Computed values

According to rev-vdW-DF2, an ordered monolayer of the amine C4H11N (R-NH2 → RNH2*, R = butyl) on bare θ-TaN(0001), ending in Ta (3.84 molecules per nm², 2 per cell) (remark: this kind of calculation missed its lab check; such changes were mostly too negative) has a change in work function on coating of -2.59 eV.
At the rev-vdW-DF2 level, the reaction AlH(N(CH3)3)* → Al(N(CH3)3)* + H* on Al-terminated D023-ZrAl3(110) (remark: this method missed its lab check) shows an activation barrier from the adsorbed reactant of 0.37 eV.
According to rev-vdW-DF2//r²SCAN+rVV10, the reaction N2H4 → NHNH2* + H* (dissociative adsorption) on bare Ti(0001) (1.19 nm² cell) (remark: not checked against measurements; its electronic state is in doubt; r2SCAN+rVV10's magnetism here may be an artefact) has a reaction energy (from the separated reactants to the product) of -3.81 eV.
At the RPBE//rev-vdW-DF2 level, CH3CH2OH* dissociation to CH3CH2O* + H* at the (111) surface of platinum (remark: not checked against measurements) shows a reaction energy (each species adsorbed separately) of 0.80 eV.
At the HSE06 on r²SCAN geometries level, a Ga atom (with a share of the trapped electrons; neighbours O at 1.86, 1.90 and 1.92 Å; nearest metal In at 2.66 Å; 1.82 Å from the defect) at an O vacancy (charge 0; the missing O was bonded to 2 In and 1 Ga; nearest metals In at 1.4 Å, Ga at 1.8 Å, In at 2.9 Å, In at 3.3 Å and Zn at 3.5 Å) in amorphous indium gallium zinc oxide with an atomic ratio of In:Ga:Zn = 3:1:1 (remark: such values missed their lab check; a learned potential made the glass; includes a lasting rearrangement of the glass; the sign means little, as η is near 1) shows a quadrupole coupling C_Q of ⁷¹Ga of 9.8 MHz and a field-gradient asymmetry η of 0.93.
At the HSE06 on r²SCAN geometries level, an O atom (bonded to 1 In and 2 Ga; 2.97 Å from the defect) at interstitial H (charge +1; as a hydroxyl; nearest metals Ga at 2.4 Å, Ga at 2.4 Å, Ga at 3.0 Å, Ga at 3.1 Å and In at 3.4 Å) in a-InGaO (In:Ga = 1:2) (remark: such values missed their lab check; a learned potential made the glass) shows a quadrupole coupling C_Q of ¹⁷O of 4.79 MHz.
At the ωB97M-V/C-PCM//B3LYP-D4 level, aqueous Si–N hydrolysis of the Si(OH)3-NHSiH3 cluster model of SiN_x with water as the attacking species (+6 explicit H2O, pure H2O, associative) (remark: this method missed its lab check; the change with temperature is unreliable; ωB97M-V's Si-N barriers are far below those from measured etch rates) shows a log10 of the Eyring rate per bond in s⁻¹ (80 °C, in pure water) of -0.3 and a log10 of the Eyring rate per bond in s⁻¹ (160 °C, in pure water) of 0.2.
At the PBEsol on HSE06 geometries level, a scandium–zirconium defect pair (ScAl–ZrAl) in wurtzite AlN (charge -1, spin 1, about Cs symmetry, nucleus: Sc with 4 N at 2.07 to 2.13 Å, part of the defect, 2.79 Å from the atom with the most spin) (remark: transition-metal guests' couplings missed their lab check; the orbital term is left out, and may be large) shows an isotropic ⁴⁵Sc hyperfine coupling a of -2.10 MHz and an axial ⁴⁵Sc hyperfine coupling b (A∥ = a + 2b) of 7.08 MHz.
At the HSE level, an O vacancy near the interface of amorphous Al2O3 on β-Ga2O3(-201) (5.0 Å into the amorphous Al2O3 from interface 1, at a site bonded to 3 Al) (remark: one site in one model; this method missed its lab check) shows an isotropic Al-27 hyperfine coupling of the atom with the most spin (charge state +1) of 779.6 MHz.
At the r²SCAN+rVV10//rev-vdW-DF2 level, Al(CH3)Cl2 adsorbed on Co(0001) (remark: the same calculation in rev-vdW-DF2 missed its lab check; a bond is so stretched that an adsorbate may be little more than its pieces; some starts fell apart, so it may be short-lived) shows an adsorption energy (negative if bound) of -2.03 eV and a formation energy (against Al(s), CH4(g), HCl(g) and H2(g)) of -3.58 eV.
According to GGA-PBEsol, the band of the antisymmetric Hf-O stretch of O bonded to two Al and Hf (mixed with the skeletal bend at Al bonded to six O; the higher in wavenumber of 2 such; one mode per cell) at the reacting site after the step O-H* + (O)2HfCl2* → (O)3HfCl* + HCl (earlier: HfCl4 binds at O-H and loses Cl as HCl, then the grafted group loses Cl as HCl to another O-H) on hydroxyl-terminated α-Al2O3(0001) (15.3 μ-OH/nm²) (cell area 1.4 nm²) (remark: the product may have lower forms) has a mean length of the stretching bonds of 1.914 Å.
According to r²SCAN, a fluorine–silicon defect pair (FO–SiY) in cubic Y2O3 (Ia-3, no. 206) (net charge 0, at the Y lattice position having 6 O atoms 2.25 to 2.33 Å away) (remark: such values missed their lab check, which had only other elements) has an initial-state Y 3d binding-energy shift from the perfect crystal (one atom 3.3 Å from the defect's centre) of -0.01 eV, an initial-state Y 3d binding-energy shift from the perfect crystal (one atom 3.4 Å from the defect's centre) of 0.05 eV, an initial-state Y 3d binding-energy shift from the perfect crystal (mean over 2 atoms 3.7 Å from the defect's centre) of 0.23 eV, an initial-state Y 3d binding-energy shift from the perfect crystal (one atom 3.9 Å from the defect's centre) of 0.28 eV, an initial-state Y 3d binding-energy shift from the perfect crystal (one atom 4.2 Å from the defect's centre) of 0.07 eV and an initial-state Y 3d binding-energy shift from the perfect crystal (one atom 4.3 Å from the defect's centre) of -0.02 eV.
At the RPBE on r²SCAN geometries level, dissolved Pt in AuAl2 (Fm-3m, no. 225) (chemical-potential range limited by precipitation of the pure elements or by vacancies forming spontaneously, without other compounds as competing phases) (remark: the same calculation in r2SCAN missed its lab check; this route is in doubt) shows an equilibrium activation energy of diffusion by Al vacancies, from its most stable site (Au-rich) of 2.67 eV and an equilibrium activation energy of diffusion by Al vacancies, from its most stable site (Al-rich) of 5.18 eV.
At the optB88-vdW on rev-vdW-DF2 geometries level, an ordered monolayer of the thiol C12H10S (R-SH → RS* + ½ H2, R = biphenyl-4-yl) on bare Ni(111) substrate (surface density 4.81 molecules per nm², 2 in each cell) (remark: this kind of calculation missed its lab check; such changes were mostly too negative; noisy by about 0.05 eV) shows a change in work function on coating of -1.97 eV.
At the ωB97X-D3(BJ) level, the gas-phase Hf(CH3O)(CH3)3···Al(CH3)3 adduct formed prior to ligand exchange to Hf(CH3)4 and Al(CH3O)(CH3)2 (2S+1 = 1) shows an entropy at 298 K and 1 bar relative to the separated reactants of -203.7 J/(mol K), a Hf-Al distance (additional bond between the two reactants) of 2.69 Å, a Hf-Al Mayer bond order (additional bond between the two reactants) of 0.27, a Hf-C distance (additional bond between the two reactants) of 2.64 Å, a Hf-C Mayer bond order (additional bond between the two reactants) of 0.32 and a C-Al distance (additional bond between the two reactants) of 2.03 Å.
According to r²SCAN ΔSCF, an In atom (neighbours O at 2.07, 2.13, 2.18 and 2.19 Å; H at 1.86 Å; nearest metal In at 3.18 Å; 1.86 Å from the defect) at an O vacancy holding two H (charge +2; as one H on metal and a hydroxyl; the missing O was bonded to 3 In; nearest metals In at 2.0 Å, In at 2.1 Å, In at 2.3 Å, Zn at 3.4 Å and In at 3.6 Å) in a-InZnO (In:Zn = 5:1) (remark: not checked against measurements; a learned potential made the glass; without the cell's charged background, about 0.2 eV higher per unit of positive charge) has a core-level In 3d binding-energy shift (relative to its element's mean in the defect-free film) of 0.52 eV.
At the r²SCAN level, an O atom (bonded to 2 Ga and 2 Zn; 3.03 Å from the defect) at an O vacancy (charge +2; the missing O was bonded to 2 Ga and 1 Zn; nearest metals Ga at 2.3 Å, Zn at 2.4 Å, Ga at 2.6 Å, Ga at 3.5 Å and Ga at 3.6 Å) in amorphous indium gallium zinc oxide with an atomic ratio of In:Ga:Zn = 1:4:1 (remark: such values missed their lab check; a learned potential made the glass; the sign means little, as η is near 1) shows a quadrupole coupling C_Q of ¹⁷O of -2.45 MHz and a field-gradient asymmetry η of 0.97.
At the harmonic transition-state theory on rev-vdW-DF2 level, the dissociation of adsorbed Si3H8 into adsorbed SiH3SiH2SiH2 and H on PF3-precovered Co/Si-terminated CoSi(100) (4.3 PF3/nm²) (surface cell area 1.17 nm²) (remark: this method missed its lab check on clean surfaces' barriers) shows a log10 of the forward rate constant in s⁻¹ (200 °C) of 12.0, a log10 of the forward rate constant in s⁻¹ (300 °C) of 12.2, a log10 of the forward rate constant in s⁻¹ (400 °C) of 12.3 and a log10 of the reaction probability per collision from the gas (300 °C, if the layer doesn't block it) of 0.0.
At the harmonic transition-state theory on rev-vdW-DF2 level, the step CH3OH* + O* → CH3O* + OH* on Mo(110) with a preadsorbed O coverage of 10.7 nm⁻² (surface cell area 1.12 nm²) (remark: this method missed its lab check on clean surfaces' barriers; the layer has a lower arrangement that the search missed; the layer rearranges into a higher form than its reference, and a lower one may exist) shows a log10 of the forward rate constant in s⁻¹ (200 °C, per site at unit coverages) of 7.0, a log10 of the forward rate constant in s⁻¹ (300 °C, per site at unit coverages) of 8.0 and a log10 of the forward rate constant in s⁻¹ (400 °C, per site at unit coverages) of 8.6.
At the HSE06 ΔSCF on r²SCAN+rVV10 geometries level, a C atom (in C3H8AlO2; bonded to 3 H and C; one of 2 alike) of the adsorbed product of the step O-AlMe(OiPr)* + H2O → O-Al(OH)(OiPr)* + CH4 (earlier: AlMe2(OiPr) monomer binds at O-H and loses Me as CH4) on hydroxylated hexagonal La2O3(0001) with a surface OH concentration of 10.0 × 10¹⁴ cm⁻² (surface coverage 0.83 nm⁻²) (remark: not checked against measurements; one of several forms of this termination; the surface is metastable, as it has a lower form; the product may have lower forms; a little less sure, as it converged slowly) shows a core-level C 1s binding-energy shift (relative to C bonded to 3 H and C in gaseous AlMe2(OiPr)) of -1.48 eV.
At the r²SCAN level, a Ga atom (bonded to 4 O; 3.64 Å from the defect) at an O vacancy holding two H (charge 0; as one H on metal and a hydroxyl; the missing O was bonded to 3 In; nearest metals In at 2.0 Å, In at 2.2 Å, In at 2.3 Å, Zn at 3.0 Å and In at 3.2 Å) in amorphous InGaZnO4 (remark: not checked against measurements; a learned potential made the glass; includes a lasting rearrangement of the glass; with the core hole its sign may differ) shows an initial-state Ga 1s binding-energy shift (relative to its element's mean in the defect-free film) of 0.19 eV and an initial-state Ga 1s binding-energy shift (relative to the same atom without the defect) of 0.15 eV.
According to r²SCAN+rVV10, the reaction As-Se + HCl → As-Cl + H-Se of one molecule with one As-Se bond in amorphous-phase As2Se3 (at one 2.4 Å bond picked as typical, with the attacked As bonded to 3 Se, and the leaving Se to 1 Se and 1 As at an angle of 97° to the bond) (remark: a learned potential made the glass; includes a lasting rearrangement of the glass) has a zero-point correction to the energy of the molecule beside the bond before it reacts (relative to the free gas and the empty glass) of 0.03 eV and a zero-point correction to the reaction energy (from the free gas and the empty glass) of 0.05 eV.
At the LAK with a full core hole on r²SCAN geometries level, an O atom (neighbours Ga at 1.83 Å (which has 4 O), Ga at 1.83 Å (4 O), Zn at 2.00 Å (5 O)) in amorphous Ga-Zn oxide (Ga:Zn = 1:2) (defect-free, quenched sample 4, 1 eV broadening, energy scale calibrated to ZnO's measured peak) (remark: such values missed their lab check; a learned potential made the glass) shows an onset of the O K-edge absorption (where the cross-section reaches 0.25 Mb) of 532.63 eV, a centroid of the O K-edge absorption (over 528 to 548 eV) of 538.71 eV, a peak energy of the O K-edge absorption (1st of 3 peaks) of 535.9 eV, a peak energy of the O K-edge absorption (2nd of 3 peaks) of 539.8 eV and a peak energy of the O K-edge absorption (3rd of 3 peaks) of 542.5 eV.
At the GGA-PBEsol level, the band of the antisymmetric C-H stretch of CH3 bonded to N (the higher in wavenumber of 2 such; one mode per cell) at the reacting site before the step N-Hf(NH2)(NEtMe)2* + NH3 → N-Hf(NH2)2(NEtMe)* + HNEtMe (earlier: Hf(NEtMe)4 binds at N-H and loses NEtMe as HNEtMe, then NH3 replaces the grafted group's NEtMe with NH2, releasing HNEtMe) on β-Si3N4(0001) with 6.0 NH2/nm² and 6.0 NH/nm² (cell area 1.5 nm²) (remark: such values missed their lab check in r2SCAN+rVV10) shows a harmonic wavenumber of 2992 cm-1.
At the r²SCAN level, Mg migration by the vacancy mechanism in Nb2N (P-31m) (on Nb's site, paired with a vacancy of Nb) shows a Bader charge of Mg (at the transition state) of 1.63 e, a magnetic moment of Mg (at the transition state) of 0 μB, a relaxation volume (at the transition state) of -1.2 Å³ and a shortest Mg-N distance (at the transition state) of 2.18 Å.
According to r²SCAN, an In atom (bonded to 5 O; 3.89 Å from the defect) at an O vacancy (charge +2; the missing O was bonded to 2 In and 1 Ga; nearest metals Ga at 2.0 Å, In at 2.2 Å, In at 2.6 Å, In at 3.0 Å and Ga at 3.4 Å) in a-InGaO (In:Ga = 2:1) (remark: such values missed their lab check, which had only other elements; a learned potential made the glass) has a quadrupole coupling C_Q of ¹¹⁵In of -148 MHz and a field-gradient asymmetry η of 0.54.
At the r²SCAN+rVV10 level, the reaction N2H4 → NH2* + NH2* (dissociative adsorption) on bare Au(111) (1.16 nm² cell) (remark: not checked against measurements) shows an adsorption energy before reaction (negative if bound) of -0.87 eV, a reaction energy (from the separated reactants to the product) of 0.50 eV and a reaction energy (from the separated reactants to the product, at the best site found) of -0.62 eV.
According to harmonic transition-state theory on optB88-vdW//rev-vdW-DF2, the dissociation of adsorbed SiBrI3 into adsorbed SiI3 and adsorbed Br on the Si-terminated (021) surface of C49-TiSi2 (indexed with a < c < b) (remark: the same calculation in rev-vdW-DF2 missed its lab check on barriers; a lower path, on which other bonds change too, may exist; further bonds break past the saddle) has a log10 of the forward rate constant in s⁻¹ (200 °C) of 7.8, a log10 of the forward rate constant in s⁻¹ (300 °C) of 8.7, a log10 of the forward rate constant in s⁻¹ (400 °C) of 9.3 and a log10 of the reaction probability per collision from the gas (300 °C) of -2.8.
At the r²SCAN + Kubo-Greenwood on PBEsol geometries level, randomly placed Sn atoms on Ir sites in Ir (Fm-3m, no. 225) (concentration of 12.0 per 100 host sites, no thermal vibrations, isotropic average) shows a residual resistivity of 59.3 μΩ cm and a residual resistivity per defect concentration of 4.9 μΩ cm per % of sites.
At the DD-PBE0 level, the Cl dopant at the O site of amorphous Ga-Zn-O with cation ratio Ga:Zn = 1:1 (remark: a learned potential made the glass; not checked against measurements; some of its traps are shallow in r2SCAN, and may ionise in a larger cell) shows a standard deviation over sites of the transition level (+1/-1) of 0.21 eV.
According to LAK on r²SCAN geometries, an O atom (bonded to 3 In and 1 Zn; 3.97 Å from the defect) at an O vacancy holding one H (charge -1; as H on metal; the missing O was bonded to 3 In; nearest metals In at 1.8 Å, In at 2.1 Å, In at 2.7 Å, In at 3.5 Å and In at 3.6 Å) in a-InZnO (In:Zn = 2:1) (remark: such values missed their lab check; a learned potential made the glass; it may ionize in a larger cell; metals trap two of the electrons, and in HSE06 such forms are almost never as stable as charge +1) has a quadrupole coupling C_Q of ¹⁷O of 1.34 MHz.
At the r²SCAN level, a missing As atom near the interface of Al2O3 on In0.5Ga0.5As(001) terminated by cations (interface 1 (Al2O3 on the upper cation-terminated (001) face of In0.5Ga0.5As), 2.0 Å into In0.5Ga0.5As, bonded to 2 Ga + 2 In) (remark: one site in one model; one charge is only metastable; includes a wider rearrangement of the stack; the same calculation in HSE06 missed its lab check) shows a transition level above valence band of In0.5Ga0.5As (+3/+1) of -0.63 eV, a transition level above valence band of In0.5Ga0.5As (+2/+1) of -1.20 eV, a transition level above valence band of In0.5Ga0.5As (+1/0) of 0.43 eV, a transition level above valence band of In0.5Ga0.5As (+1/-1) of 0.39 eV, a transition level above valence band of In0.5Ga0.5As (0/-1) of 0.35 eV and a transition level above valence band of In0.5Ga0.5As (-1/-2) of 1.53 eV.